r²SCAN, with independent particles gives rhombohedral Th$_{2}$AsI$_{2}$ (R$\bar{3}$m) (gap: HSE06, wavelength: 193, period: 100, width: 30, height: 150) a film's refractive index n at 193 nm of 2.17 and a film's extinction coefficient k at 193 nm of 1.63. r²SCAN+D4, with independent particles predicts that trigonal Cd$_{2}$Te$_{3}$I$_{2}$Br$_{2}$ (P$\bar{3}$m1) (gap: own, wavelength: 193, period: 100, width: 30, height: 150) has a film's refractive index n at 193 nm of 1.83 and a film's extinction coefficient k at 193 nm of 1.37. r²SCAN with the gap of HSE06, with independent particles gives CuTiO3 (P-1) (gap: HSE06, wavelength: 193, period: 100, width: 30, height: 150) a film's refractive index n at 193 nm of 2.45 and a film's extinction coefficient k at 193 nm of 1.31.